Calculated properties

At the PBE level, Ta3NbC4 [Cmmm] (-1% uniaxial strain along [010]) shows a density of states within about 0.2 eV of the Fermi energy of 0.336 states/eV per atom, an elastic strain energy of 2.452 meV atom⁻¹ and a uniaxial stress (+ tensile, − compressive) of -7.348 GPa.

At the PBEsol level, WTiO4 [Cmmm] (uniaxial strain ∥ [010]: +2%) shows a density of states within about 0.2 eV of the Fermi energy of 0.580 states/eV per atom, an elastic strain energy of 5.230 meV atom⁻¹ and a uniaxial stress (+ tensile, − compressive) of 8.158 GPa.

According to revPBE, Zr2NiAuIn [Cmmm] ([001], [010] shear strain component = +3.6%) has a density of states within about 0.2 eV of the Fermi energy of 0.629 states/eV per atom, an elastic strain energy of 5.136 meV atom⁻¹ and a shear stress σ_s of 2.389 GPa.

At the r2SCAN level, VHfCN [P4/mmm] (remark: doubtful: the run may have ended in a false, metastable or unconverged electronic or spin state) shows a density of states within about 0.2 eV of the Fermi energy of 0.634 states/eV per atom and a largest local spin magnetic moment μ_spin of 0.000 Bohr magnetons.

According to PBEsol, PbCaNb2O6 [P4/mmm] has a density of states within about 0.2 eV of the Fermi energy of 0.334 states/eV per atom.

According to r2SCAN, Fe4STe3 [P4mm] has a density of states within about 0.2 eV of the Fermi energy of 0.666 states/eV per atom, a spin polarisation near the Fermi level of 26.40 % and a largest local spin magnetic moment μ_spin of 2.574 Bohr magnetons.

According to PBE, TaW2Cr2 [I4/mmm] has a density of states within about 0.2 eV of the Fermi energy of 0.454 states/eV per atom.

According to rev-vdW-DF2, IrRhPt6 [P-6m2] has a density of states within about 0.2 eV of the Fermi energy of 1.854 states/eV per atom.

At the PBEsol level, Sn2CGe [P-4m2] shows a density of states within about 0.2 eV of the Fermi energy of 0.175 states/eV per atom, a Fermi-surface average of v_F of 3.916 10⁵ m/s, a Voigt–Reuss–Hill shear modulus of 39.76 GPa, a Hill-averaged Young's modulus of 102.0 GPa, a single-crystal elastic constant C11 of 129.4 GPa and a single-crystal elastic constant C12 of 47.87 GPa.

According to PBEsol, Ta2Nb2MoC5 [R-3m] (biaxially strained by +3% in the (0001) plane) has a density of states within about 0.2 eV of the Fermi energy of 0.444 states/eV per atom.

According to LDA, InNbS4 [R-3m] (under 20 GPa pressure) (remark: doubtful) has a density of states within about 0.2 eV of the Fermi energy of 0.361 states/eV per atom.

At the PBE level, CoCu [P3m1] shows a density of states within about 0.2 eV of the Fermi energy of 0.720 states/eV per atom, a spin polarisation near the Fermi level of -52.68 % and a largest local spin magnetic moment μ_spin of 1.690 Bohr magnetons.

According to PBE, δ-Ni2Al3 [P-3m1] has a density of states within about 0.2 eV of the Fermi energy of 0.278 states/eV per atom.

At the PBE level, BaCuP [P63/mmc] (uniaxial strain ∥ [0001]: +0.5%) shows a density of states within about 0.2 eV of the Fermi energy of 0.213 states/eV per atom.

According to PBEsol, SnAs [R3m] (at the lattice parameters of BiAs) has a density of states within about 0.2 eV of the Fermi energy of 0.447 states/eV per atom and a Fermi-surface average of v_F of 10.64 10⁵ m/s.

According to LDA, B2 AuCd has a density of states within about 0.2 eV of the Fermi energy of 0.238 states/eV per atom and a Fermi-surface average of v_F of 15.28 10⁵ m/s.

At the optB88-vdW level, Au2NiAg [F-43m] (remark: doubtful) shows a density of states within about 0.2 eV of the Fermi energy of 0.518 states/eV per atom.

According to optB88-vdW, La3Mg [Pm-3m] (remark: doubtful) has a density of states within about 0.2 eV of the Fermi energy of 1.311 states/eV per atom and a Fermi-surface average of v_F of 3.304 10⁵ m/s.

At the PBEsol level, a nanosheet of HfTaS2Te2 shows a density of states within about 0.2 eV of the Fermi energy of 0.512 states/eV per atom.

At the r2SCAN level, ZrVN2 [Pmm2] shows a density of states within about 0.2 eV of the Fermi energy of 0.421 states/eV per atom, a Fermi-surface average of v_F of 2.625 10⁵ m/s, a spin polarisation near the Fermi level of -75.31 % and a largest local spin magnetic moment μ_spin of 0.630 Bohr magnetons.

At the PBE level, CoNiIn [P3m1] (+3% biaxial (0001) strain at constant perpendicular cell length) shows a density of states within about 0.2 eV of the Fermi energy of 1.022 states/eV per atom, a spin polarisation near the Fermi level of -50.41 % and a largest local spin magnetic moment μ_spin of 1.173 Bohr magnetons.

At the rSCAN level, Si2GeC [P-4m2] shows a density of states within about 0.2 eV of the Fermi energy of 0.183 states/eV per atom and a Fermi-surface average of v_F of 5.017 10⁵ m/s.

According to LDA, HfN [P63/mmc] has a density of states within about 0.2 eV of the Fermi energy of 0.348 states/eV per atom and a Fermi-surface average of v_F of 5.808 10⁵ m/s.

According to LDA, RuIrSi4 [R-3m] has a density of states within about 0.2 eV of the Fermi energy of 0.555 states/eV per atom.